cubic cadmium(II) telluride, ruthenium atom occupying a cadmium lattice site, N↑ − N↓ equivalent to 4 μB at q = 0 and 3 μB at q = -1; DFT-r2SCAN; ΔQ (0/-1) 2.19 amu^½ Å; largest atomic displacement between the 0 and -1 charge states 0.05 angstrom
zircon-type ZrSiO4, boron atom occupying an oxygen lattice site; r²SCAN with HSE06 band edges; maximum stable charge state, q_max 5 e